DFT results

| Compound | Space group | Functional | Remark | Formation energy [eV per atom] |
|---|---|---|---|---|
| BaMnAsBi | I4/mmm, tetragonal | GGA-PBE | - | -0.6 |
| CGeSi | P3m1, trigonal | GGA-PBEsol | - | 0.3 |
| W2VN3 | P-6, hexagonal | optB88-vdW | doubtful: it includes the strain energy of another functional's geometry | -0.8 |
| ScZn2SbO6 | Fm-3m | GGA-PBEsol | - | -1.4 |